Computed values

Cs3Nb2AsSe11 in Cc by PBE+D3 -> energy of formation -0.74 eV per atom